Within r2SCAN+U, the (01-1) face of disodium manganese diphosphate in P-1 (top layer NaO, then O) is found to have a magnetization integrated within the sphere around each topmost Mn atom of 4.18 μ_B.